We ran r2SCAN on ordered In0.8Ga0.2P in Imm2 (-3.6% [001] uniaxial strain, lateral dimensions fixed) and found that its mh* (harmonic average over directions) is 0.212 m0, its strain energy Es is 10.86 meV/atom and its longitudinal stress in uniaxial tension (+) or compression (−) is -3.926 GPa.